Simulation summary

| crystal | symmetry | functional | shear modulus [GPa] | Young's modulus [GPa] |
|---|---|---|---|---|
| dihafnium selenide (Hf2Se) | P63/mmc, no. 194 | r²SCAN | 74 | 185 |